DFT results

[a mean-field microkinetic model on optB88-vdW//rev-vdW-DF2 (worse than guessing on published processes)] thermal ALD Ru on Ru(0001), pulse sequence Ru(PF₃)₅ → O₂ → NH₃, doses: 10 Pa for 2 s then 100 Pa for 10 s then 100 Pa for 10 s, with 5 s purges (remark: this model missed its lab check; self-limited growth): net Ru growth per cycle (400 °C) = 0.73 atoms/nm²
[a mean-field microkinetic model on r2SCAN+rVV10//rev-vdW-DF2 (worse than guessing on published processes)] thermal ALD of RuSi on Ru/Si-terminated CsCl-type RuSi(110) from Ru3(CO)12, then SiH2Cl2, doses: 10 Pa for 2 s then 100 Pa for 10 s, with 5 s purges (remark: this model missed its lab check; growth from the precursor alone may be false; the model has no sink for the precursor's carbon, so any that stays limits growth; some by-products' volatility is assumed; no growth of RuSi, with solid SiO2 favoured; that may be false, as this functional puts deposition too far uphill; not yet steady): net Ru growth per cycle (100 °C) = 0.11 atoms/nm², net Si growth per cycle (100 °C) = 0.0052 atoms/nm²